DFT results

rev-vdW-DF2 gives an ordered monolayer of the sulfonic acid C4H10O3S (R-SO3H → RSO3* + ½ H2, R = butyl) on bare Al(111) (4.84 molecules per nm², 1 per cell) a N_gauche in the tails of 0 per cell, a mean count of surface attachment bonds of 2 per molecule and a mean molecule–substrate oxygen–aluminum bond distance of 1.98 Å.
r²SCAN+rVV10 predicts that a surface O atom (bonded to H and Si, and to B of the adsorbate; level with the adsorbate-free surface's top heavy atom) beside intact adsorbed BCl3 on Si0.5Ge0.5(100), with OH on each dimer's Si and H on its Ge, on alternate sides of the row (coverage 0.82 per nm²) (remark: one random arrangement of the alloy) has a d_O-H of 0.97 Å, a d_O-Si of 1.79 Å and an interatomic distance of the O-B bond (substrate to adsorbate) of 1.54 Å.
rev-vdW-DF2 predicts that the reaction AlCpCl2* → AlCl2* + (Cp)* on Al-terminated Ni2Al3(10-11) (remark: this method puts whole depositions too far uphill) has a reaction energy with each species adsorbed separately of -0.28 eV.
DD-r²SCAN predicts that Oᵢ–Fᵢ in diamond cubic silicon (total magnetic moment 0 μB for q = +1 and 1 μB for q = 0) (remark: one charge is never the lowest (negative U); such values missed their lab check) has a vertical optical ionization energy, electron to the conduction band, initial charge state 0 of 0.71 eV and a vertical optical emission energy, defect to valence band, charge 0 before capture of 0.44 eV.
DD-r²SCAN gives Al_N in w-aluminum nitride (total magnetic moment 2 μB for q = +2 and 3 μB for q = +1) a generalized coordinate change ΔQ, charge states +2/+1 of 3.81 amu^½ Å and a largest atomic displacement between the +2 and +1 charge states of 0.47 Å.
r²SCAN+rVV10 gives a t-Hf₀.₅Zr₀.₅O₂ (101) slab in vacuum (P42/nmc, 6 cation layers) (Miller indices referred to a 3.6 × 3.6 × 5.2 Å cell, Hf and Zr alternating plane by plane, unpassivated, 2 Sm on Hf sites and 1 O vacancy per 45 Å² surface cell, dopants in the central layers) (remark: not checked against measurements; the doped film is only metastable; includes a rearrangement of a face) an E_sol(Sm), bixbyite Sm₂O₃ consumed, monoclinic HfO₂ released of -0.188 eV per Sm and an absolute change on doping in the vacuum-level difference between the two faces of 0.50 eV.
r2SCAN meta-GGA gives V_O + S near the interface of a-HfO₂ on a-SiO₂ (at a depth of 0.3 Å in amorphous HfO₂ from interface 1) (remark: one site in one model; a metastable level in HSE06; includes a wider rearrangement of the stack; the same calculation in HSE06 missed its lab check) a trap energy ET − EV for the +2/+1 transition, with respect to the a-HfO₂ valence band of 1.40 eV.
HSE06 hybrid DFT gives V_O–Ti_Hf in monoclinic hafnium oxide (P2₁/c) (3-fold Hf-coordinated O site, mean distance 2.08 Å, total magnetic moment 0 μB for q = +2 and 1 μB for q = +1) a generalized coordinate change ΔQ, charge states +2/+1 of 1.75 amu^½ Å and a largest atomic displacement between the +2 and +1 charge states of 0.12 Å.